Computed values

TiRu2Pt2Al3 intermetallic (P4mm)
functional: AM05
average DOS within approximately ±0.4 eV of the Fermi level: 0.361 states/eV per atom

Cs2SbOF5 (I4mm)
functional: SevenNet-0 (machine-learned potential)
bulk modulus K: 12 GPa